CuInO3 (R3m), Cl substituting for O (site 3 of 3), 1 in 21 by GGA-PBEsol → substitution energy E_sub 1.51 eV
Al₅Ag (P4/mmm), Ga incorporated on the Al sublattice (site 1 of 3), sublattice concentration 1/20 by r2SCAN-L → density of states within about 0.4 eV of the Fermi energy 0.365 states/eV per atom
(010) CuLa₆Se₅ surface (C2/m), slab thickness = 12.7 Å by HSE06 → calculated band-gap energy 0.00 eV
(11-20) Ir₂YO₆ surface (P-31m), slab thickness = 5.2 Å by HSE06 (remark: not the ground state; doubtful: it includes the strain energy of another functional's geometry) → surface energy per unit area 1.28 J m⁻²